Computed values

rutile (titanium(IV) oxide), substitutional Mn impurity at the Ti site, charge state +1, total spin 2, approximate point group C1 / PBEsol on HSE06 geometries (remark: a lower, rearranged state exists) / total manganese spin population 2.61 electrons / total oxygen spin population 1.39 electrons / total titanium spin population 0.01 electrons